Computed values

## Ti4Ta7WRe3Al in Fm-3m, (331) surface
PBEsol results
surface energy σ: 2.76 J m⁻²

## orthorhombic LiAgCdAl₂S₅ (010) surface in C222
r2SCAN+rVV10 results
remark: may be polar
surface energy σ: 1.28 J m⁻²

## trigonal GaSiAsO₆ (101̄2) surface in P312
r2SCAN results
remark: may be polar
surface energy σ: 1.16 J m⁻²

## CsTbS2 in P63/mmc, (0001) surface
r2SCAN+rVV10 results
surface energy σ: 0.56 J m⁻²

## orthorhombic ordered FeGa₀.₂₅Al₀.₇₅ (001) surface in Pmmm
r2SCAN results
surface energy σ: 1.71 J m⁻²

## rhombohedral zinc germanate (112̄0) surface
r2SCAN results
surface energy σ: 1.04 J m⁻²

## CoTe3 in P2/m, (10-1) surface, no spin
r2SCAN+rVV10 results
surface energy σ: 0.36 J m⁻²

## tetragonal ordered Hf₀.₅Ti₀.₅Ga₂ (001) surface in I4̄m2
r2SCAN results
surface energy σ: 1.38 J m⁻²

## tetragonal CuTl₂Pb₂ (112) surface in P4bm
r2SCAN results
surface energy σ: 0.38 J m⁻²

## tetragonal palladium(II) sulfide (121) surface
r2SCAN results
surface energy σ: 0.88 J m⁻²

## GeSi3C4 in Pmn21, (100) surface
r2SCAN+rVV10 results
surface energy σ: 2.95 J m⁻²

## tetragonal LiZnAlSb₂ (113) surface in P4̄m2
r2SCAN results
surface energy σ: 0.54 J m⁻²

## monoclinic Sc₅Zr₂B₁₃ (001) surface in Pm
r2SCAN results
surface energy σ: 2.48 J m⁻²

## trigonal Mg₂Sb₄SiI₈ (0001) surface in P3m1
r2SCAN+rVV10 results
surface energy σ: 0.11 J m⁻²

## Yb4ZrN4 in C2/m, (101) surface
r2SCAN results
surface energy σ: 0.97 J m⁻²

## tetragonal ScTiFe₄Ge₂ (001) surface in P4/mmm
r2SCAN results
surface energy σ: 1.14 J m⁻²

## Tl6HgMoP8O16F16 in C2/m, (100) surface
r2SCAN+rVV10 results
surface energy σ: 0.12 J m⁻²

## triclinic Ca₄₈HfAl₁₇ (101̄) surface in P1̄
r2SCAN results
remark: perhaps lowered by a distortion
surface energy σ: 0.68 J m⁻²

## monoclinic Mn₂Fe₃ (010) surface in C2/c
r2SCAN results
surface energy σ: 2.04 J m⁻²

## tetragonal Ta₂OsIr₄Pd (112) surface in P4/mmm
r2SCAN results
surface energy σ: 2.72 J m⁻²

## hexagonal niobium phosphide (NbP) in P6̄m2, (202̄1) facet
r2SCAN results
surface energy σ: 2.30 J m⁻²

## rhombohedral KGd₂H₂S₂ (011̄2) surface in R3̄m
r2SCAN results
surface energy σ: 0.65 J m⁻²

## Gd2Th2UO10 in R-3m, (0001) surface
r2SCAN results
surface energy σ: 0.91 J m⁻²

## orthorhombic WFeSi (112) surface in Pnma
r2SCAN results
surface energy σ: 2.09 J m⁻²